* TmFe₆Al₆ (Immm): r²SCAN+DMFT at 600 K with a fixed double counting relative change in ρ at one-tenth of the assumed scattering rate 8 %, S²σ (paramagnetic, DMFT, T = 600 K) 0.0 μW/(cm K²), paramagnetic-state electron thermal conductivity at 600 K from dynamical mean-field theory 10.9 W/m·K
* RbLuYSbO6 (C2): r²SCAN0, of the electrons alone, at long wavelengths refraction index 1.726, birefringence 0.142
* Mo₂O (I4₁/amd): DFT (r2SCAN) D_calc 9.44 g/cm3, energy relative to competing phases 522 meV atom⁻¹, cohesive energy of the solid 5.23 eV/atom, total density of states (TDOS) at EF 0.62 per eV per atom
* W4Re2C5 (R3m): DFT (r2SCAN) degree of current spin polarization (negative when minority-spin dominated) 0.00 %, smallest unscreened plasma frequency for any polarisation direction 3.18 eV, ωp (maximum over directions) 3.59 eV, ρ0λ 18.3 10⁻¹⁶ Ω m², minimum ρλ over the transport axes 17.1 10⁻¹⁶ Ω m², (ρλ)_max (worst axis) 21.4 10⁻¹⁶ Ω m²